Computed values

| crystal | space group | case | functional | remark | result |
|---|---|---|---|---|---|
| AlFeMnMo | F-43m, no. 216 | (110)-oriented surface, 6.1 Å thick layer | rMS-RPBEl | - | density of states within about 0.2 eV of the Fermi level 0.622 states/eV per atom; spin polarisation near the Fermi level -52.49 %; largest spin moment on one atom 3.209 μB |
| Zn<sub>2</sub>AgAu<sub>2</sub>Sr | P-3m1, no. 164 | (11-20)-oriented surface, 8.9 Å thick layer | r2SCAN meta-GGA | doubtful | density of states within about 0.2 eV of the Fermi level 0.426 states/eV per atom |
| SnFe<sub>5</sub> | C2/m, no. 12 | (110)-oriented surface, 14.2 Å thick layer | HSE12s | - | density of states within about 0.2 eV of the Fermi level 0.302 states/eV per atom; spin polarisation near the Fermi level -24.97 %; largest spin moment on one atom 3.304 μB |
| GaZnSr | P6<sub>3</sub>/mmc, no. 194 | (11-20)-oriented surface, 9.1 Å thick layer | DFT (PBEsol) | doubtful | density of states within about 0.2 eV of the Fermi level 0.836 states/eV per atom |
| Ni<sub>5</sub>Pt<sub>3</sub> | R3m, no. 160 | (11-20)-oriented surface, 6.6 Å thick layer | r2SCAN meta-GGA | - | density of states within about 0.2 eV of the Fermi level 0.879 states/eV per atom; spin polarisation near the Fermi level -56.61 %; largest spin moment on one atom 1.200 μB |
| Ta4Nb | I4/m | (001) surface, 6.6 Å film | r2SCAN meta-GGA | - | density of states within about 0.2 eV of the Fermi level 1.231 states/eV per atom |
| NiNb<sub>4</sub> | Fmmm, no. 69 | (010)-oriented surface, 8.6 Å thick layer | r2SCAN meta-GGA | - | density of states within about 0.2 eV of the Fermi level 1.059 states/eV per atom |
| TiTa8 | I4/mmm | (100) surface, 9.8 Å film | r2SCAN meta-GGA | - | density of states within about 0.2 eV of the Fermi level 0.849 states/eV per atom |
| Sn<sub>5</sub>Ag | Cmmm, no. 65 | (100)-oriented surface, 7.5 Å thick layer | DFT (PBEsol) | doubtful | density of states within about 0.2 eV of the Fermi level 0.589 states/eV per atom |
| Sn<sub>5</sub>AuSb<sub>4</sub> | I4/mmm, no. 139 | - | r2SCAN meta-GGA | - | density of states within about 0.2 eV of the Fermi level 0.501 states/eV per atom |
| TaPd5Al4 | P4/mmm | (101) surface, 8.7 Å film | r2SCAN meta-GGA | - | density of states within about 0.2 eV of the Fermi level 0.461 states/eV per atom |
| Cu<sub>5</sub>IrZr<sub>6</sub> | Cmmm, no. 65 | (010)-oriented surface, 20.4 Å thick layer | r2SCAN+SOC | - | density of states within about 0.2 eV of the Fermi level 0.976 states/eV per atom |
| Pt<sub>2</sub>W | - | film with its surfaces parallel to the (010) planes, thickness ≈ 8 Å | DFT (PBEsol) | - | density of states within about 0.2 eV of the Fermi level 0.920 states/eV per atom |
| Cu<sub>5</sub>Pd<sub>6</sub>V | Cmmm, no. 65 | (010)-oriented surface, 5.8 Å thick layer | r2SCAN+SOC | - | density of states within about 0.2 eV of the Fermi level 0.520 states/eV per atom |
| In<sub>4</sub>Cu<sub>2</sub>Sr<sub>3</sub> | C2/m, no. 12 | (110)-oriented surface, 12.9 Å thick layer | DFT (PBEsol) | doubtful: the cells may differ in a second way, such as a distortion that only some of them made, so their differences needn't come from the stated change | density of states within about 0.2 eV of the Fermi level 0.743 states/eV per atom |
| Nb<sub>2</sub>Ta<sub>8</sub>Zr | C2/m, no. 12 | (001)-oriented surface, 14.3 Å thick layer | r2SCAN+D3(BJ)+SOC | - | density of states within about 0.2 eV of the Fermi level 1.191 states/eV per atom |
| ordered Hf<sub>0.5</sub>Ti<sub>0.5</sub>Ni | R-3m, no. 166 | (11-20)-oriented surface, 4.1 Å thick layer | MGGAC | - | density of states within about 0.2 eV of the Fermi level 1.043 states/eV per atom |
| PdFeP | P4/nmm, no. 129 | (100)-oriented surface, 9.0 Å thick layer | r2SCAN meta-GGA | - | density of states within about 0.2 eV of the Fermi level 0.543 states/eV per atom; spin polarisation near the Fermi level -43.86 %; largest spin moment on one atom 2.454 μB |
| Y<sub>4</sub>Ge<sub>2</sub>N | I4/mmm, no. 139 | (001)-oriented surface, 22.6 Å thick layer | HSE06 hybrid DFT | - | density of states within about 0.2 eV of the Fermi level 0.606 states/eV per atom |
| NiCu | - | (001) film, about 12 Å thick, with Ag for the outermost Cu | mBEEF | - | density of states within about 0.2 eV of the Fermi level 0.815 states/eV per atom; spin polarisation near the Fermi level -58.74 %; largest spin moment on one atom 0.753 μB |
| Ni<sub>4</sub>Sc<sub>3</sub>Y | R-3m, no. 166 | (10-10)-oriented surface, 6.4 Å thick layer | r2SCAN+rVV10 | - | density of states within about 0.2 eV of the Fermi level 0.777 states/eV per atom |
| InY<sub>3</sub>Mg<sub>2</sub> | P4/mmm, no. 123 | (110)-oriented surface, 5.3 Å thick layer | AM05 | - | density of states within about 0.2 eV of the Fermi level 1.520 states/eV per atom |
| In<sub>2</sub>Sc<sub>3</sub>Mg | P4/mmm, no. 123 | (110)-oriented surface, 5.0 Å thick layer | r2SCAN meta-GGA | - | density of states within about 0.2 eV of the Fermi level 1.066 states/eV per atom |
| Ag<sub>5</sub>Pd<sub>4</sub> | I4/mmm, no. 139 | (001)-oriented surface, 6.0 Å thick layer | SOGGA | doubtful | density of states within about 0.2 eV of the Fermi level 0.661 states/eV per atom |